Calculated properties

Formula & Case & Theory & Remark & Result \\
\hline
polar o-ZrO2 with 6.25% of the cations replaced by La and 1.56% of the O sites left vacant as compensation & (001) film at 0% biaxial strain, one quasi-random Zr30La2O63 cell, uniform polarization reversal with the polar and spacer layers swapping roles & r²SCAN+rVV10 & not checked against measurements & switching barrier 32.4 meV per formula unit; energy of the reversed state relative to the start, with the dopants left in place 25.4 meV per formula unit; spontaneous polarization (half the charge switched along c) 38.1 μC/cm² \\
amorphous In-Zn-O with In:Zn = 1:5 & O atom (bonded to 4 Zn at 1.90 to 1.97 Å), defect-free, quenched sample 5 & LAK on r²SCAN geometries & such values missed their lab check; a learned potential made the glass & quadrupole coupling C_Q of ¹⁷O 1.50 MHz \\
tetragonal perovskite PbTiO3 & Ti-site Rh (Rh_Ti) & G0W0@r²SCAN + r²SCAN relaxation energies & less sure for a partly filled d or f shell; a charge may not be stable; a lower state may be missing; the host's gap is unsure; not converged with the cell's size; not checked against measurements & transition level above valence band (-2/-3) 3.19 eV \\
α-cristobalite SiO2(101) surface with a single-silanol density of 4.9 nm⁻² & reaction O-VO(OiPr)2* + H2O + H2O → O-VO(OH)(OiPr)* + iPrOH + H2O (co-reactant's ligand exchange; following O-H* + VO(OiPr)3 → O-VO(OiPr)2* + iPrOH; the grafted V is bonded to one O of the surface), 1.63 nm² cell & transition-state theory on RPBE//r²SCAN+rVV10 & r2SCAN+rVV10 missed its lab check on barriers; a higher saddle may lie on the way & log10 of the rate constant of crossing the barrier in s⁻¹ (from the adsorbed state, 100 °C) -5.7; log10 of the rate constant of crossing the barrier in s⁻¹ (from the adsorbed state, 200 °C) -2.1; log10 of the rate constant of crossing the barrier in s⁻¹ (from the adsorbed state, 300 °C) 0.2; log10 of the rate constant of crossing the barrier in s⁻¹ (from the adsorbed state, 400 °C) 1.8 \\